Within r2SCAN+rVV10, the etch step *Mg + *OH + HCl(g) → *Mg-Cl + H2O(g) (HCl turning OH into H2O) on hydroxylated MgO(111), with 13.1 bridging OH per nm² (simulation box with 0.91 nm² in-plane area) (remark: the saddle covers only a later part of the step; the saddle may be that of another motion) is found to have a Mg-Cl distance at the transition state (a bond that the reaction forms) of 3.93 Å, a O-H distance at the transition state (a bond that the reaction forms) of 0.99 Å, a chlorine–hydrogen separation in the transition state for the bond that breaks of 2.10 Å, a O-Mg distance at the transition state (a bond that the reaction breaks, shortest of 3) of 3.64 Å and a O-Mg distance at the transition state (a bond that the reaction breaks, longest of 3) of 4.76 Å.